- HfZrO4 in Pc, vacancy of O next to interstitial H, on the O site with 2 Hf + 2 Zr neighbours at a mean 2.19 Å, net spin 0 μB at charge -1 and 1 μB at charge -2, in a metastable form at charge -2: DD-r2SCAN (remark: the host also self-traps holes; such values missed their lab check) photoluminescence linewidth at 0 K for recombination of a valence-band hole with the defect in charge state -2 0.48 eV
- zincite (ZnO), (S_O + Ag_Zn) complex, lowest-energy configuration for each charge state: r²SCAN (remark: not checked against measurements) lowest principal elastic dipole moment at charge 0 (positive sign: defect expands the lattice) 12.2 eV, intermediate eigenvalue of the elastic dipole tensor in charge state 0 (positive for lattice expansion) 18.2 eV, highest principal component of the elastic dipole tensor, P_max (charge state 0, positive for expansion of the host) 18.2 eV
- reaction SiH3Cl* → SiH3* + Cl* on Si-terminated NbSi2(10-12) precovered with 9.1 Cl per nm², slab cell with a surface area of 1.53 nm²: RPBE//rev-vdW-DF2 (remark: the layer has a lower arrangement that the search missed; the barrier may be too high, as the path starts above the reactants' lowest state; the surface itself rearranges; counts from the reactant's rearranged layer; the top may be too high, as its layer is in a higher form than the reactant's; the search may have missed a lower arrangement of the layer; may include a further rebuilding of the surface) E_a,app (from the gas-phase reactant) 3.40 eV
- 4H-SiC, Ca_C, 4H, Ca substituting for C(h) in an off-center geometry, charge +3, 1 unpaired electron: PBEsol (partly with r2SCAN force constants) + T-matrix (remark: not checked against measurements; the defect's scattering is probably a little low; a charged defect's resonance can depend on the cell's size; leaves out scattering by the defect's spin or reorientation; rough, as its electronic state depends on the k-points) lowest resonance frequency in phonon scattering from the phase shifts, including broad resonances 3.1 THz
- ordered Ga0.75Al0.25P in No. 215, Hf_Ga, ordered alloy: r2SCAN with HSE06 band edges + a polaron self-interaction correction (remark: such peaks were too low in GaN; this method missed its lab check on levels) luminescence peak if a centre of charge 0 captures a hole radiatively 1.46 eV
- In dangling bond (backed by two P and one O) with Si in place of the In near the interface of Al2O3 on In-terminated InP(001), 0.3 Å deep in InP, measured from interface 2, its cation-terminated (001) bottom face adjoining Al2O3: HSE06 (remark: one site in one model; the defect moves or rebonds away from this site) integrated spin density in charge state +1 1 Bohr magnetons, Si–O bond length, the shortest bond of the Si atom, in charge state +1 1.643 Å, intrinsic atomic orbital charge, Si atom, q = +1 0.98 e, maximum Hirshfeld spin moment on a single atom (Si), charge state +1 0.44 Bohr magnetons
- MoCp(CO)2(NO) adsorbed on Mo(321) precovered with 10.8 O per nm², slab cell with a surface area of 1.67 nm²: r2SCAN+rVV10//rev-vdW-DF2 (remark: the same calculation in rev-vdW-DF2 missed its lab check on clean surfaces; it may split as it lands) adsorption energy difference from the bare surface (positive if weaker) 3.44 eV
- Si(110):F (1 F per top Si), etch step (*Si)(*SiF)SiF2 + H2O(g) → (*Si)SiF2(OH) + *SiHF (H2O breaking the Si-Si chain bond; once the site has reacted with 1 F2), A_cell = 1.25 nm²: r2SCAN+rVV10 length of the new silicon–oxygen bond in the reaction product 1.61 Å, length of the new silicon–hydrogen bond in the reaction product 1.46 Å
- clean In0.5Ga0.5As(110), Cl atom (bonded to Mo, and to In of the surface) of intact adsorbed MoO2Cl2, θ = 0.69 nm⁻²: HSE06 ΔSCF on r2SCAN+rVV10 geometries (remark: not checked against measurements; the alloy is an ordered stand-in) E_B(Cl 2p3/2) − E_B(Cl 2p3/2, Cl bonded to Mo in MoO2Cl2 gas) -2.89 eV
- elementary step HCN* → CN* + H* on CN-precovered Ir(111) (6.8 CN/nm²), slab cell with a surface area of 1.03 nm²: harmonic transition-state theory on RPBE//rev-vdW-DF2 (remark: the layer rearranges into a higher form than its reference, and a lower one may exist; the barrier may be too high, as the path starts above the reactants' lowest state; the search may have missed a lower arrangement of the layer) log10 of the reverse rate constant in s⁻¹ at 300 °C, per site at unit coverages 10.1
- amorphous In-Ga-Zn oxide (In:Ga:Zn = 1:3:6), O atom (bonded to 2 Ga and 1 Zn; 3.35 Å from the defect) at an O vacancy holding one H (charge -1; as H on metal; the missing O was bonded to 1 Ga and 3 Zn; nearest metals Zn at 1.5 Å, Ga at 1.7 Å, Zn at 2.0 Å, Zn at 2.3 Å and Ga at 3.5 Å): HSE06 on r2SCAN geometries (remark: such values missed their lab check; a learned potential made the glass; metals trap two of the electrons, and in HSE06 such forms are almost never as stable as charge +1) C_Q(¹⁷O) 5.87 MHz
- wurtzite BeO in P63mc, interstitial Au, with the pure elements as reservoirs: rev-vdW-DF2 with HSE06 band edges (remark: a lower state may be missing; not checked against measurements) defect formation enthalpy with the Fermi energy at midgap 12.47 eV, lowest-formation-energy charge state at midgap 1 e